We ran transition-state theory on PBEsol with r2SCAN+rVV10's prefactor on a cobalt adatom on aluminum (110) (remark: the same calculation in r2SCAN+rVV10 missed its lab check on barriers; the adatom is metastable, as it's lower once it enters or rearranges the surface; the prefactor is assumed, and may be tenfold off) and found that its kex per path, adatom ↔ surface atom (T = 25 °C) is 840000 s⁻¹, its kex per path, adatom ↔ surface atom (T = 100 °C) is 2e+07 s⁻¹, its kex per path, adatom ↔ surface atom (T = 250 °C) is 7.6e+08 s⁻¹ and its kex per path, adatom ↔ surface atom (T = 400 °C) is 5.7e+09 s⁻¹.